- Be$_{2}$Zn$_{2}$SeS$_{3}$ (space group Cm): PBEsol orientationally averaged electronic relative permittivity ε$_{r}$,∞ 5.979, isotropically averaged refractive index n(λ → ∞) 2.445
- NaGaGeO$_{4}$ (space group I-4): PBEsol orientationally averaged electronic relative permittivity ε$_{r}$,∞ 2.928, mean κ$_{lat}$ (T = 300 K) 3.879 W/(m K), κ$_{L}$ perpendicular to c at 300 K 4.054 W/(m K), lattice thermal conductivity κ$_{L}$ along c at 300 K 3.527 W/(m K), isotopically pure lattice thermal conductivity κ$_{pure}$ at 300 K, averaged over x, y and z 3.888 W/(m K), isotropically averaged refractive index n(λ → ∞) 1.711
- AlInWO6 (space group P312, no. 149), under biaxial strain of -2% in the (10-10) plane: r²SCAN+D3(BJ) orientationally averaged electronic relative permittivity ε$_{r}$,∞ 5.207, isotropically averaged refractive index n(λ → ∞) 2.282
- K$_{2}$CdGeTe$_{4}$ (space group I-4): PBEsol (remark: doubtful) orientationally averaged electronic relative permittivity ε$_{r}$,∞ 7.149, isotropically averaged refractive index n(λ → ∞) 2.674
- PbTe (space group P2$_{1}$/m), pressurized to 1.5 GPa: r²SCAN (remark: doubtful) orientationally averaged electronic relative permittivity ε$_{r}$,∞ 24.00, isotropically averaged refractive index n(λ → ∞) 4.899 [lab value: PbTe (Fm-3m) at ambient pressure: electronic permittivity = 32.8, refractive index = 5.63 (high-frequency optical limit)]
- BaCaY$_{4}$O$_{8}$ (space group F-43m): r²SCAN+D3(BJ) orientationally averaged electronic relative permittivity ε$_{r}$,∞ 3.573, isotropically averaged refractive index n(λ → ∞) 1.890, extraordinary minus ordinary refractive index 0.000
- Mg$_{2}$CdTe$_{2}$Se (space group Cmc2$_{1}$): PBEsol orientationally averaged electronic relative permittivity ε$_{r}$,∞ 6.114, isotropically averaged refractive index n(λ → ∞) 2.473
- Rb$_{2}$BaMgSb$_{2}$ (space group P-4m2): AK13 orientationally averaged electronic relative permittivity ε$_{r}$,∞ 5.572, isotropically averaged refractive index n(λ → ∞) 2.361